DFT results

Task: estimate the r2SCAN + spin-orbit coupling result for conduction-band electrons in Sr₂AgO₂F (R-3m).
Answer: S (300 K, doping 1e+18 cm⁻³) -468 uV/K, S (300 K, doping 1e+19 cm⁻³) -273 uV/K, S (300 K, doping 1e+20 cm⁻³) -106 uV/K and S (300 K, doping 1e+21 cm⁻³) -30 uV/K

Q: What does HSE06 + spin-orbit coupling give for electrons in BiInS (C2/m)?
A: The S (300 K, doping 1e+18 cm⁻³) is -303 uV/K, the S (300 K, doping 1e+19 cm⁻³) is -134 uV/K and the S (300 K, doping 1e+20 cm⁻³) is -42 uV/K.

Q: What does r2SCAN + spin-orbit coupling give for conduction-band electrons in HfTiO₄ (hafnium titanate) (Cmmm)?
A: The S (300 K, doping 1e+18 cm⁻³) is -579 uV/K, the S (300 K, doping 1e+19 cm⁻³) is -386 uV/K, the S (300 K, doping 1e+20 cm⁻³) is -226 uV/K and the S (300 K, doping 1e+21 cm⁻³) is -116 uV/K.

Q: What does HSE give for valence-band holes in Nd₂Ti₂O₅S₂ (I4/mmm)?
A: The S (300 K, doping 1e+18 cm⁻³) is 557 uV/K, the S (300 K, doping 1e+19 cm⁻³) is 359 uV/K, the S (300 K, doping 1e+20 cm⁻³) is 162 uV/K and the S (300 K, doping 1e+21 cm⁻³) is 42 uV/K.